Computed values

- silver iron gallium telluride (Ag₂FeGaTe₄) [No. 115], transition: Néel: r2SCAN+rVV10 fit to orders, Monte Carlo antiferromagnetic ordering temperature T_N by total-energy mapping 434 K
- chalcopyrite AgFeSe2 [I-42d], transition: Néel: r2SCAN+rVV10 fit to orders, Monte Carlo antiferromagnetic ordering temperature T_N by total-energy mapping 846 K
- Na-Mn-Bi compound NaMnBi [No. 129], transition: Néel: r2SCAN+rVV10 fit to orders, Monte Carlo antiferromagnetic ordering temperature T_N by total-energy mapping 361 K [experiment: Néel temperature 375 K (PbFCl type)]
- Li2FeInO4 [Pm], transition: Néel: r2SCAN fit to orders, Monte Carlo antiferromagnetic ordering temperature T_N by total-energy mapping 145 K
- rock-salt CoO [No. 225], transition: Néel: r2SCAN+U fit to orders, Monte Carlo antiferromagnetic ordering temperature T_N by total-energy mapping 283 K [experiment: Néel temperature 293 K (rock-salt)]